First-principles data

At the HSE06 ΔSCF on r2SCAN geometries level, Cd on In's site next to N on P's site in zinc-blende InP in F-43m (charge -1, atom: Cd with 1 N at 2.30 Å and 3 P at 2.59 Å, part of the defect) (remark: such values missed their lab check, which had only other elements; one k-point can split like atoms by about 0.3 eV) shows a Cd 3d XPS chemical shift vs. Cd on the In site (q = -1) of 0.09 eV.